Simulation summary

1. Ba2PdO4 in I4/mmm: r2SCAN density 6.78 g/cm³, signed distance to the hull of all other phases (positive above) 46 meV per atom, cohesive energy (E_coh) 4.77 eV per atom, electronic density of states at the Fermi level N(EF) 0.53 per eV per atom
2. CsCl-type CaPd(211) slab: r2SCAN+rVV10 γ_surf 1.0 J/m²